Simulation summary

Within r2SCAN, NiRhPt$_{2}$ in Cmmm is found to have a total magnetic moment per atom of 0.43 μB/atom.
Within HSE06, UTa$_{2}$OS$_{6}$Cl$_{6}$ in P-1 is found to have a calculated min. direct gap of 2.89 eV.
Within r²SCAN+U, SrMn$_{3}$Cr$_{4}$O$_{12}$ in Im-3 is found to have a C$_{11}$ of 356 GPa, a C$_{12}$ of 147 GPa and a C$_{44}$ of 103 GPa.
La6IrSn2 in P-62m was studied in r2SCAN, where its lanthanum 5d occupation number per atom equals 2.2, its lanthanum 5d band centre (filled states only, Fermi level at zero) equals -1.53 eV, its lanthanum 4f occupation number per atom equals 0.1, its lanthanum 4f band centre (filled states only, Fermi level at zero) equals -1.27 eV, its iridium 5d occupation number per atom equals 8.0 and its iridium 5d band centre (filled states only, Fermi level at zero) equals -2.62 eV.
Within r2SCAN, MnNi$_{4}$Pt in F-43m is found to have a reflectance at a wavelength of 450 nm of 58 %, a reflectance at a wavelength of 550 nm of 58 %, a reflectance at a wavelength of 633 nm of 62 % and a reflectance at a wavelength of 650 nm of 61 %.
Within r2SCAN, Ba$_{3}$CaGa$_{3}$ in P6$_{3}$/mmc is found to have a barium 5p occupation number per atom of 5.9, a barium 5p band centre (filled states only, Fermi level at zero) of -14.00 eV, a gallium 4s occupation number per atom of 1.4, a gallium 4s band centre (filled states only, Fermi level at zero) of -5.68 eV, a gallium 4p occupation number per atom of 3.0 and a gallium 4p band centre (filled states only, Fermi level at zero) of -1.39 eV.
Within HSE06, ordered Ba$_{0.5}$Sr$_{0.5}$Sb$_{2}$ in Pm is found to have a calculated band gap with SOC of 0.00 eV.
Within r²SCAN+rVV10, Fr$_{2}$Cl$_{13}$ in P-1 is found to have a chlorine 3p occupation number per atom of 5.1 and a chlorine 3p band centre (filled states only, Fermi level at zero) of -2.82 eV.
Within r²SCAN shifted to the HSE06 gap, Gd$_{2}$TiO$_{5}$ in Pnma is found to have a refractive index n (λ → ∞) of 2.07, an optical dielectric constant of 4.27, a 589 nm refractive index of 2.11, a long-wavelength birefringence of 0.049, a birefringence Δn at 589 nm of 0.053 and an Abbe number V$_{d}$ of 32.
Y$_{2}$PIBr in P3m1 was studied in r²SCAN+rVV10, where its average volume per atom equals 28.8 Å³ per atom.
Within r2SCAN, Sr2Ag3AuAl4 in P-4m2 is found to have a reflectance at a wavelength of 450 nm of 63 %, a reflectance at a wavelength of 550 nm of 71 %, a reflectance at a wavelength of 633 nm of 71 % and a reflectance at a wavelength of 650 nm of 72 %.
Within r²SCAN+U, CoIn2GeO6 in R3 is found to have a m$_{e}$* in the ab plane of 0.24 m0 and a m$_{e}$*[001] of 0.26 m0.
Sr$_{2}$GaPaO$_{6}$ in P2$_{1}$/c was studied in r2SCAN, where its ΔH$_{f}$ equals -3.18 eV atom⁻¹.
BaCuZn3 in Cmcm was studied in r2SCAN, where its abs(C$_{Q}$) for Cu equals 19.4 MHz and its highest-frequency Cu NQR line equals 9.71 MHz.
Within r2SCAN, Ca3ScSe4 in P4/mmm is found to have a calculated E$_{gap}$ of 0.00 eV.
Na$_{4}$OsH$_{6}$ in R-3c was studied in r2SCAN, where its energy above the ground-state hull equals 0.0 meV/atom, its atomization energy per atom equals 2.73 eV atom⁻¹, its ρ equals 3.53 g/cm3 and its spin-orbit-corrected formation energy per atom equals -0.321 eV atom⁻¹.
CaAg7Ga5 in Imm2 was studied in r2SCAN, where its silver 4d occupation number per atom equals 9.8, its silver 4d band centre (filled states only, Fermi level at zero) equals -5.33 eV, its gallium 4s occupation number per atom equals 1.2, its gallium 4s band centre (filled states only, Fermi level at zero) equals -6.89 eV, its gallium 4p occupation number per atom equals 2.6 and its gallium 4p band centre (filled states only, Fermi level at zero) equals -3.78 eV.
Within HSE06, Na2Nb2Se3S in P3m1 is found to have a calculated E$_{gap}$ of 1.00 eV.
Zn$_{7}$Mo$_{6}$O$_{24}$ in P-1 was studied in r²SCAN+U shifted to the HSE06 gap, where its refractive index n (λ → ∞) equals 2.09, its optical dielectric constant equals 4.37, its 589 nm refractive index equals 2.09, its long-wavelength birefringence equals 0.058, its birefringence Δn at 589 nm equals 0.063 and its direct-transition absorption onset at α = 1 × 10⁴ cm⁻¹ equals 1.79 eV.
Y$_{3}$Co$_{2}$Ga in P4/mmm was studied in r2SCAN, where its Y-4d N(E$_{F}$) per eV per Y atom equals 0.41, its Co-3d N(E$_{F}$) per eV per Co atom equals 0.19, its Ga-4s N(E$_{F}$) per eV per Ga atom equals 0.017 and its Ga-4p N(E$_{F}$) per eV per Ga atom equals 0.40.
Within r2SCAN, barium indate (Ba$_{2}$In$_{2}$O$_{5}$) in Pmm2 is found to have a nearest-neighbour bond length d(In–O) of 2.03 angstrom and a nearest-neighbour bond length d(Ba–O) of 2.69 angstrom.
Within r2SCAN, Mg$_{3}$Rh$_{2}$In$_{7}$ in C2/c is found to have a ΔH$_{f}$ of -0.33 eV atom⁻¹.
Within r2SCAN, YTiAs$_{2}$ in R-3m is found to have a total magnetic moment per atom of 0.00 μB/atom.
Within r²SCAN+U shifted to the HSE06 gap, MnAgF₄ in P2₁/c is found to have a RI at 589 nm (along c) of 1.76, a b-axis refractive index at 589 nm of 1.80 and a refractive index at 589 nm normal to the bc plane of 1.93.